HfCo2Si2 (I4/mmm), (101) surface, ending in half a plane of Hf over Co | r2SCAN meta-GGA | work function 4.01 eV
In4Se3S2 (C2/m), (100) surface, ending in In over Se | r²SCAN+rVV10 | work function 4.97 eV
(100)-oriented CrRu₂Ge surface (Fm3̄m), CrGe termination above 2 Ru | r2SCAN meta-GGA | work function 3.53 eV
(101̄1)-oriented InSc₂Se surface (P6₃/mmc), half a plane of Se termination above In | r2SCAN meta-GGA | work function 3.63 eV
Mg2FeIr5B2 (P4/mbm), (110) surface, ending in 2 Fe over MgIr2 | r2SCAN meta-GGA | work function 3.97 eV
MnAl6 (Cmcm), (110) surface, ending in Al over 2 Al | r2SCAN meta-GGA | work function 4.14 eV
(111)-oriented NaCl-type ytterbium(II) sulfide surface, S termination above Yb | r2SCAN meta-GGA | work function 7.17 eV
LiEu4(CN2)3I3 (P63/mmc), (11-21) surface, ending in N over C (out of LiC3) and N | r2SCAN meta-GGA | work function 3.04 eV
(112̄1)-oriented ZnNiLa surface (P6̄2m), half a plane of Zn termination above 2 Ni | r2SCAN meta-GGA | work function 3.05 eV
BiRu2O6 (P-31m), (10-11) surface, ending in O over O and Ru | r2SCAN meta-GGA | work function 5.71 eV
(100)-oriented SnCu₄Sc surface (F4̄3m), 2 Cu termination above Sn | r2SCAN meta-GGA | work function 3.71 eV
A15 Zr3Sn (Pm-3n), (100) surface, ending in half a plane of Zr over Zr2Sn | r2SCAN meta-GGA | work function 3.59 eV